First-principles data

## melt-quenched amorphous InGaZnO4 (quench rate 3 K/ps), O atom (bonded to 1 In and 3 Ga; to 1 In and 2 Ga without the defect; 2.87 Å from the defect) at an O vacancy (charge +2; the missing O was bonded to 2 In and 2 Ga; nearest metals Ga at 2.0 Å, Ga at 2.3 Å, In at 2.5 Å, In at 2.5 Å and Ga at 3.0 Å)
r2SCAN results
remark: not checked against measurements; a learned potential made the glass; without the cell's charged background, about 0.2 eV higher per unit of positive charge; with the core hole its sign may differ
initial-state O 1s core-level binding energy shift relative to the O average in the defect-free film: 0.78 eV
initial-state O 1s core-level shift (CLS) from the same atom's binding energy in the pristine structure: 0.58 eV